Va_Y in bixbyite yttrium oxide (charge +2, spin 3/2, on the Y site with 6 O at a mean 2.28 Å, about C2 symmetry, nucleus: Y with 6 O at 2.20 to 2.40 Å, 2.4 Å from the atom with the most spin, mean of 2 alike) was studied in PBEsol on HSE06 geometries (remark: the state is in doubt; the ground state is unsure; the isotropic part lacks core polarization), where its isotropic part of the ⁸⁹Y hyperfine tensor equals 1.34 MHz and its Y-89 axial HFCC b (A∥ = a_iso + 2b) equals -0.18 MHz.